DFT (r2SCAN) gives a Sb<sub>Te</sub> center (site 3 of 3) in HfSnS<sub>2</sub>Te<sub>2</sub> (space group Cm, #8) (1 in 12) a unit-cell edge length a of 13.59 Å, a b of 7.582 Å, a cell length c of 7.880 Å, a ⟨d⟩ from the doped site to its 3 NNs of 3.022 Å and a lattice volume change on a per-atom basis of 2.326 %.
DFT (r2SCAN) predicts that TaW<sub>2</sub>MoP<sub>4</sub> (space group P-6m2, #187) has a unit-cell edge length a of 3.253 Å, a cell length c of 12.89 Å, a density ρ of 10.81 g/cm3, a ⟨d<sub>NN</sub>⟩ of 2.465 Å and a minimum interatomic distance of 2.454 Å.